Calculated properties

tetragonal KPmTe4 (P4/nbm, no. 125) / r2SCAN+rVV10 / enthalpy of formation -1.14 eV/atom
monoclinic RbBaInAs2 (C2/m, no. 12) / r2SCAN+rVV10 / energy above the ground-state hull 66 meV atom⁻¹ / cohesive energy 3.19 eV/atom / density 4.64 g/cm^3